SnSi2 (space group P2/m), aluminum substituting for silicon (Al_Si) (site 2 of 4), on 1 of 16 sublattice sites; hybrid DFT (HSE06); calculated max. energy gap near E_F: 0.401 eV; calculated HOMO-LUMO energy gap ΔE_HL: 0.000 eV
Ta4MoSSe9 (space group Cm), Bi substituting for Se (site 9 of 9), 1 in 27; rVV10; DOS within ~0.4 eV of E_F: 0.681 states/eV per atom
Ba2Zr6O13 (space group C2/m), neutral lithium in an interstitial position (Li_i), supercell of 42 atoms; vdW-DF2; DOS within ~0.4 eV of E_F: 0.243 states/eV per atom
AlB2-type MnB2, aluminum substituting for manganese (Al_Mn), on 1 of 8 sublattice sites; hybrid DFT (HSE06) (remark: not the ground state); DOS within ~0.4 eV of E_F: 0.227 states/eV per atom; near-E_F spin polarization: 8.35 %; net spin magnetization integrated over the cell: 27.73 μ_B; largest on-site spin moment: 3.999 μ_B
(100)-oriented TaMoO4 surface (space group I41md), film 3.4 angstroms in thickness; PET-OMat-S (machine-learned potential); surface energy: 1.26 J m⁻²
Ga7AlAs8 (space group Cmm2), carbon substituting for arsenic (C_As) (site 1 of 4), on 1 of 16 sublattice sites; DFT (r2SCAN); a-axis length: 7.886 angstrom; lattice constant b: 15.84 angstrom; unit-cell parameter c: 5.607 angstrom; average bond length at the dopant site (4 nearest neighbors): 2.027 angstrom; volumetric strain based on volume per atom: -3.806 %
K2Y4Cu4Se9 (space group C2/m), neutral selenium self-interstitial (Se_i), pure-element reservoirs, 38-atom supercell; optB86b-vdW (remark: doubtful: it includes the strain energy of another functional's geometry); formation energy: 0.49 eV
(010)-oriented ScZr2P surface (space group Cmcm), film 10.4 angstroms in thickness; r²SCAN+SOC; DOS within ~0.2 eV of E_F: 1.033 states/eV per atom